Compound; Space group; Functional; Result
Cr2O8PaSb; I-4m2, #119; r2SCAN+U; "spin splitting between the valence band edges 0.75 eV; width of the fully spin-polarized energy window above the CBM 0.87 eV"
BrIRh2S2; Cm, #8; r2SCAN+rVV10; "distance to the convex hull 65 meV per atom; cohesive energy 3.95 eV/atom; density 5.83 g/cc; ΔE_f with SOC -0.493 eV/atom"